Calculated properties

1. monoclinic TaNbP2 (010) surface [Pc, no. 7], 4.7 Å thick film: DFT-PBEsol work function 4.67 eV
2. Bi3SbSe2Te4, Te_Bi[0] center (site 2 of 3) in a sheet, 20 atoms per supercell, pure elements as reference: SevenNet-0+D3(BJ) (machine-learned potential) formation energy 1.04 eV
3. Ga2O3 (gallia), thin (100)-oriented layer, around 12 Å in thickness: DFT-PBEsol unit-cell parameter a 3.050 Å, lattice parameter b 5.814 Å, mean nearest-neighbour (NN) spacing 1.867 Å, vertical distance between the top and bottom atoms 10.05 Å
4. VSe2 [P-3m1], sheet, 5 layers: rev-vdW-DF2 cleavage energy 0.39 J/m2
5. orthorhombic Nb2O5 (niobia) [Pmmn, no. 59], (010) surface plane, 12.8 Å thick film: DFT-r2SCAN surface energy per unit area 0.79 J/m2
6. trigonal InAl2As3 [P3m1, no. 156], Pb_Al center (site 1 of 2), -1% biaxial strain in the (0001) plane (cubic {111}), 1 in 8 substituted: PET-OMat-S+D3(BJ) (machine-learned potential) substitution energy 1.69 eV
7. orthorhombic RuNi3 [Pmmn, no. 59]: DFT-PBEsol V/N 11.1 Å³ per atom
8. β-MgPd3 (111) surface [Pm-3m, no. 221], 6.8 Å thick film: DFT-PBE (remark: doubtful: it includes the strain energy of another functional's geometry) surface energy per unit area 1.21 J/m2